With HSE06, we obtain for a pair made of substitutional F on the O site and substitutional Sr on the La site (FO–SrLa) in hexagonal La2O3 (charge +1, spin 1/2, on the O site with 6 La at a mean 2.73 Å, about C1 symmetry, nucleus: La with 7 O at 2.29 to 2.82 Å, 2.82 Å from the atom with the most spin) (remark: a lower, rearranged state exists; the isotropic part lacks core polarization) an isotropic HFCC for lanthanum-139 of -22.8 MHz and an anisotropic ¹³⁹La hyperfine coupling constant b (A∥ = a + 2b) of 7.41 MHz.